Calculated properties

| compound | case | functional | remark | Si 2p BE shift (zero at the mean line inside defect-free Si) [eV] |
|---|---|---|---|---|
| (001)Si/SiO<sub>2</sub> structure (model no. 3) | Si atom (bonded to 1 H at 1.48 Å, 1 O at 1.75 Å and 2 Si at 2.29 to 2.33 Å; bonded to the added H; 1.8 Å into the Si from the interface) at a regular Si-Si bond with added H (charge +1; 1.1 Å into the Si from the interface) in a stack | HSE06 ΔSCF | atoms' shifts narrowly missed their lab check; one small model of the interface; the named bond stays whole, and another breaks; the frozen core made Si's shifts 12% too large in test molecules | 1.46 |